Calculated properties

| Formula | Case | Functional | Remark | ⁷¹Ga quadrupole coupling constant (C_Q) [MHz] |
|---|---|---|---|---|
| amorphous In-Ga oxide (In:Ga = 1:5) | Ga atom (bonded to 5 O; 3.56 Å from the defect) at an O vacancy holding two H (charge 0; as two H on metals; the missing O was bonded to 3 Ga; nearest metals Ga at 1.9 Å, Ga at 1.9 Å, Ga at 2.1 Å, Ga at 3.1 Å and Ga at 3.6 Å) | LAK on r²SCAN geometries | such values missed their lab check; a learned potential made the glass | 23.1 |